[RPBE on r2SCAN+rVV10 geometries] short-circuited Ru/wz-Al0.67Sc0.33N/Ru heterostructure with all layers (0001)-oriented, 8 cation planes thick, ordered alloy with zigzag chains of the rarer cation, hcp Ru strained to fit the film, abrupt single-domain model, with 1/3 N removed for each outermost cation at its top interface, polarized toward the top interface (remark: not checked against measurements; includes any change in the interface's reconstruction): energy change from the stoichiometric interface (relative to N2 at 0 K, uncorrected) = 2.16 eV per N removed